First-principles data

When the reaction Sc-O + H2O → Sc-OH + H-O of one molecule with one Sc-O bond in amorphous phase of Sc2O3 (for one 2.14 Å Sc–O linkage taken as typical, its attacked Sc having 6 bonds to O and its outgoing O bridging 4 Sc at 97°, 98° and 118° to the linkage) is calculated with PBE0-D3(BJ) on r²SCAN+rVV10 geometries (remark: the same calculation in r2SCAN+rVV10 missed its lab check on reaction energies; a learned potential made the glass; other bonds change too; the search is unsure in glasses with a metal; the attacked bond doesn't fully break), the reaction energy (from the free gas and the empty glass, negative if favourable) is 1.49 eV. We ran ωB97M-V//ωB97X-D3(BJ) on gaseous NtBu⁻ (anion of: tert-butylnitrene) and found that its ground-state spin multiplicity is 2. When Si on the Li site (SiLi) in LiNbO3-type lithium metatantalate is calculated with hybrid DFT (HSE06) (remark: may be too deep; the host's gap is unsure; a less sure level), the transition level above valence band (+3/+2) is 5.01 eV and the transition level below conduction band (+3/+2) is 0.48 eV. When C on As's site in cubic BAs (space group F-43m) (charge -1, no free-carrier scattering, 1e20 defects/cm³) is calculated with r²SCAN + T-matrix and Boltzmann transport (remark: this method missed its lab check on dopants that give free carriers), the reduction of the lattice thermal conductivity at 300 K is 85 % and the added thermal resistivity at 300 K is 3.9 m K/kW. We ran dielectric-dependent range-separated hybrid r²SCAN on substitutional Cr on the Mo site in freestanding MoSi2N4 monolayer and found that its most stable charge with Fermi level in mid gap is 0.00 e, its highest stable charge is 1 e and its lowest stable charge is -1 e. When the gas-phase dissociation HfCl(OEt) → Hf(OEt) + Cl is calculated with CCSD(T)//ωB97X-D3(BJ) (remark: not checked against measurements; the spin-orbit correction may lower a closed shell slightly too much), the bond dissociation energy at 0 K is 5.24 eV. We ran hybrid DFT (HSE06) on Ge on Si's site next to interstitial H in β-Si3N4 (space group P63/m) (charge 0, spin 1/2, about Cs symmetry, nucleus: Si with 4 N at 1.71 to 1.74 Å, 2.91 Å from the atom with the most spin, mean of 2 alike) (remark: this charge is never the stable one) and found that its net spin on the atom (in its Voronoi cell) is 0.001 electrons, its net s spin on the atom (in its PAW sphere) is -0.001 electrons and its net d spin on the atom (in its PAW sphere) is 0.001 electrons. When the reaction H* + H* → H2(g) (recombinative desorption) at neighbouring atoms of two dimers in one row (Ge-H and Ge-H) on H-covered Si(001)-2×1, with its top layer of Ge (2.36 nm² cell) is calculated with r²SCAN+rVV10, the zero-point correction to the activation barrier is -0.07 eV and the zero-point correction to the reaction energy (to the separated products) is -0.14 eV.